Crystal; Symmetry; Functional; Enthalpy of formation [eV/atom]
Sr₃Ni₂O₆; I4/mmm; r2SCAN meta-GGA; -2.17
Ca₂PdSi; P2₁/m; revTPSS; -0.59